DFT results

amorphous WO3 with 4.1 OH/nm² (model of the native oxide on W), reaction Mo(cht)(CO)3 → C10H7MoO3* + H* (by C-H scission; Mo(cht)(CO)3 = tricarbonyl(cycloheptatriene)molybdenum), in-plane cell area 1.46 nm² by r²SCAN+rVV10 (remark: this method missed its lab check on barriers; a higher saddle may lie on the way; an unconfirmed saddle; one patch of a glass that a learned potential made) => transition-state energy relative to the adsorbed state 2.17 eV, ETS relative to the separated reactants 1.21 eV
clean (100) surface of TiN, reaction PC4H10O3* → C4H8 + PH2O3* at a full inhibitor layer of butylphosphonic acid (bound by BuPO3H2 → PC4H10O3* + ½ H2; 5.6 per nm²), in-plane cell area 1.78 nm² by RPBE//r²SCAN+rVV10 (remark: r2SCAN+rVV10 missed its lab check on layers' densities and losses; other bonds change too; the saddle may be that of another motion) => activation energy 4.14 eV
model native oxide of Mo: a-MoO3, 4.1 OH nm⁻², reaction O-H* + Ru(PhEt)(Et-chd) → O-Ru(PhEt)(Et-chd·H)* (Ru(PhEt)(Et-chd) = (1-ethyl-1,4-cyclohexadiene)(ethylbenzene)ruthenium), in-plane cell area 1.46 nm² by rev-vdW-DF2//r²SCAN+rVV10 (remark: r2SCAN+rVV10 missed its lab check on barriers; a lower path may exist; from a constrained structure, not a true saddle; one patch of a glass that a learned potential made) => transition-state energy relative to the adsorbed state 1.74 eV, ETS relative to the separated reactants -0.11 eV
Mo(cht)(CO)3-dosed a-Ta2O5, 4.7 OH/nm², i.e. Mo(cht)(CO)3 → Mo(cht)(CO)2* + CO, reaction Mo(cht)(CO)2* + H2 → Mo(cht)(CO)2(H2) (which leaves the surface), in-plane cell area 1.27 nm² by r²SCAN+rVV10 (remark: not checked against measurements; one patch of a glass that a learned potential made; the slab has a lower form) => transition-state energy relative to the adsorbed state 0.85 eV, ETS relative to the separated reactants 0.71 eV, energy of the adsorbed products relative to the separated reactants 0.38 eV, ΔE_rxn (separated reactants → separated products) 1.58 eV, by-product desorption energy 1.20 eV